{"compound": "reaction chd* → cyclo[CH2CHCHCHCHCH]* + H* on Rh(111) precovered with 2.5 Me-amd per nm²", "system": "1.57 nm² cell, Me-amd: N,N'-dimethylacetamidinate, chd: 1,3-cyclohexadiene", "method": "harmonic transition-state theory on RPBE//rev-vdW-DF2", "remark": "may be too fast, as any rise to the separated fragments isn't counted; the reactant is unbound in this method, so this means little", "log10 of the forward rate constant in s⁻¹ at 200 °C": 9.5, "log10 of the forward rate constant in s⁻¹ at 300 °C": 10.1, "log10 of the forward rate constant in s⁻¹ at 400 °C": 10.5}
{"compound": "the reaction Ru(CH2CHCHCH2)(PhEt)* → Ru(cyclo[C(CH2CH2)CHCHCHCHCH])(CH2CHCHCH2)* + H* on Ru(10-15) precovered with 11.8 H per nm²", "system": "1.69 nm² cell, PhEt: ethylbenzene", "method": "harmonic transition-state theory on r2SCAN+rVV10//rev-vdW-DF2", "remark": "the same calculation in rev-vdW-DF2 missed its lab check on clean surfaces' barriers; an adsorbate's ring lies on the surface, and has nearly left its metal; may be too fast, as any rise to the separated fragments isn't counted", "log10 of the forward rate constant in s⁻¹ at 200 °C": 1.4, "log10 of the forward rate constant in s⁻¹ at 300 °C": 3.2, "log10 of the forward rate constant in s⁻¹ at 400 °C": 4.5}